crystal	symmetry	functional	L* (CIELAB colour)	CIE 1976 a* coordinate	CIE b*	chroma (C*$_{ab}$)
SrMgIr	Pnma	r2SCAN	76	1	0.00	1
Bi$_{2}$SnPt$_{3}$	Cmcm, #63	r2SCAN	86	0.00	8	8
ZnPd$_{7}$Sb$_{2}$Te$_{2}$	I4/mmm, #139	r2SCAN	84	3	4	5
LuNiGe	Pnma	r2SCAN	74	2	6	7
Rh$_{3}$Ti$_{2}$Hf	P4/mmm, #123	r2SCAN	76	1	3	4
In$_{5}$Ir	I4/mcm, #140	r2SCAN	83	-1	2	3
Al$_{5}$Rh$_{2}$Hf	I4/mmm, #139	r2SCAN	76	3	-2	4
Ga$_{10}$CoLa$_{3}$	Pmmm, #47	r2SCAN	78	-1	1	2
ZnBiBa$_{2}$O$_{6}$	Fm$\bar{3}$m, #225	r2SCAN	37	0.00	-7	7
HgTl$_{8}$S$_{4}$	R$\bar{3}$m, #166	r2SCAN+rVV10	68	2	0.00	2
Zr6Cu16Al7	Fm-3m	r2SCAN	80	-2	9	9
Al$_{3}$Cu$_{2}$La$_{3}$	Cmcm, #63	r2SCAN	82	-3	0.00	3
Ga$_{3}$Fe$_{5}$	Cmmm, #65	r2SCAN	80	-1	8	8
AuZrSb$_{2}$	Amm2, #38	r2SCAN	78	0.00	4	4
Zn$_{2}$CuY	Cmcm, #63	r2SCAN	79	2	-3	4
Ga$_{6}$FeLa$_{2}$	Fm$\bar{3}$m, #225	r2SCAN	80	4	0.00	4
AgAc$_{4}$O$_{7}$	C2/m, #12	r2SCAN	44	-5	2	6
Ta$_{2}$YbB$_{6}$	P6/mmm, #191	r2SCAN	76	2	0.00	2
NbPt3Zn2	P4/mmm	r2SCAN	81	2	2	3
SnCu$_{4}$Ba$_{2}$Sb$_{3}$	P$\bar{4}$m2, #115	r2SCAN	69	0.00	-7	7
La6Ru2RhAu	R3	r2SCAN	78	-2	1	3
Bi$_{6}$PtBa$_{2}$	P$\bar{3}$m1, #164	r2SCAN+rVV10	83	1	6	6
face-centered cubic elemental potassium	-	r2SCAN	97	-1	4	4
Al$_{3}$Cu$_{7}$La$_{2}$	P2/m, #10	r2SCAN	76	5	-1	5